DFT results

compound	symmetry	functional	result
Sc₂CrH₆	Fm3̄m	r2SCAN	effective mass of electrons 0.66 m_0
Hf₄AuPN₂	P6̄m2	r2SCAN	⟨q_Bader⟩(Hf) 1.81 e; ⟨q_Bader⟩(Au) -1.56 e; ⟨q_Bader⟩(P) -1.65 e; ⟨q_Bader⟩(N) -2.01 e
BaSr₂Cr₂O₈	C2	r²SCAN+U	crystal density 4.86 g/cm3
Y₂Ir₃Pd₂B₄	Fmmm	r2SCAN	shear modulus of elasticity 75.0 GPa; Young's modulus 200 GPa; Poisson's ratio ν 0.33; crystal density 11 g/cm3; bulk modulus 200 GPa; AU 0.66
La₂OSe₂	Cmc2₁	HSE06	calculated electronic band gap 2.77 eV
C₁₁H₁₀O₄	P1̄	r²SCAN+rVV10	density-of-states mass of conduction electrons 10 m_0; effective DOS Nc (T = 300 K) 7.9e+20 cm^-3; ΔE to next CB 0.11 eV; mh 8.3 m_0; hole density-of-states effective mass 8.7 m_0; effective density of states in the valence band at room temperature 6.5e+20 cm^-3
SrZrSi₂O₇	C2	HSE06	calculated electronic band gap 6.48 eV
K₃TaPo₂Se₂	Fmm2	r²SCAN shifted to the HSE06 gap + SOC	n (E ∥ a, λ = 589 nm) 2.57; index of refraction along b at a wavelength of 589 nm 2.87; refractive index at 589 nm for light polarized along c 2.75